First-principles data

## amorphous InGaZnO_x (In/Ga/Zn molar ratio 2/1/1), In atom (bonded to 6 O; 3.47 Å from the defect) at an O vacancy holding two H (charge 0; as two H on metals; the missing O was bonded to 1 In, 2 Ga and 1 Zn; nearest metals Ga at 1.7 Å, Zn at 1.8 Å, In at 2.2 Å, Ga at 3.1 Å and In at 3.7 Å)
DFT (r2SCAN) results
remark: such values missed their lab check, which had only other elements; a learned potential made the glass
quadrupole coupling C_Q of ¹¹⁵In: 197 MHz
field-gradient asymmetry η: 0.82

## amorphous InGaZnO_x (In/Ga/Zn molar ratio 3/2/1), In atom (bonded to 6 O at 2.11 to 2.35 Å), defect-free, quenched sample 6
LAK on r2SCAN geometries results
remark: such values missed their lab check, which had only other elements; a learned potential made the glass
quadrupole coupling C_Q of ¹¹⁵In: -199 MHz

## amorphous InGaZnO_x (In/Ga/Zn molar ratio 4/1/1), In atom (bonded to 6 O; 3.96 Å from the defect) at interstitial H (charge +1; as a hydroxyl; nearest metals Zn at 2.5 Å, In at 2.6 Å, In at 2.6 Å, In at 3.3 Å and Zn at 3.4 Å)
DFT (r2SCAN) results
remark: such values missed their lab check, which had only other elements; a learned potential made the glass
quadrupole coupling C_Q of ¹¹⁵In: 178 MHz
field-gradient asymmetry η: 0.66

## amorphous oxide of In and Zn in the atomic ratio 5:1, In atom (bonded to 6 O at 2.15 to 2.28 Å), defect-free, quenched sample 4
r2SCAN with semicore states results
remark: such values missed their lab check, which had only other elements; a learned potential made the glass
quadrupole coupling C_Q of ¹¹⁵In: -87 MHz

## amorphous In-Ga-Zn oxide (In:Ga:Zn = 3:1:2), In atom (bonded to 6 O; 2.72 Å from the defect) at two interstitial H from a split H2 (charge 0; as one H on metal and a hydroxyl; the metals nearest to either H are Zn at 1.6 Å, Zn at 1.9 Å, Ga at 2.3 Å, Zn at 2.5 Å and In at 2.7 Å)
HSE06 on r2SCAN geometries results
remark: such values missed their lab check, which had only other elements; a learned potential made the glass; includes a lasting rearrangement of the glass
quadrupole coupling C_Q of ¹¹⁵In: 242 MHz

## amorphous InGaZnO_x (In/Ga/Zn molar ratio 4/2/3), In atom (bonded to 6 O; 3.91 Å from the defect) at an O vacancy (charge 0; the missing O was bonded to 1 In, 1 Ga and 1 Zn; nearest metals Ga at 1.7 Å, Zn at 1.9 Å, In at 2.4 Å, Zn at 3.0 Å and Zn at 3.5 Å)
LAK on r2SCAN geometries results
remark: such values missed their lab check, which had only other elements; a learned potential made the glass; the sign means little, as η is near 1
quadrupole coupling C_Q of ¹¹⁵In: 109 MHz

## amorphous oxide of In and Ga in the atomic ratio 1:5, In atom (with a share of the trapped electrons; neighbours O at 2.17, 2.22, 2.24, 2.31 and 2.31 Å; nearest metal Ga at 2.66 Å; 3.66 Å from the defect) at interstitial H (charge -1; as a hydroxyl; nearest metals Ga at 2.4 Å, Ga at 2.6 Å, Ga at 2.7 Å, Ga at 2.7 Å and Ga at 2.8 Å)
HSE06 on r2SCAN geometries results
remark: such values missed their lab check, which had only other elements; a learned potential made the glass; metals trap two of the electrons, and in HSE06 such forms are almost never as stable as charge +1
quadrupole coupling C_Q of ¹¹⁵In: -257 MHz
field-gradient asymmetry η: 0.52

## a-In2O3, In atom (bonded to 6 O; 2.68 Å from the defect) at interstitial H (charge +1; as a hydroxyl; nearest metals In at 2.6 Å, In at 2.6 Å, In at 2.6 Å, In at 2.7 Å and In at 2.8 Å)
LAK on r2SCAN geometries results
remark: such values missed their lab check, which had only other elements; a learned potential made the glass
quadrupole coupling C_Q of ¹¹⁵In: -253 MHz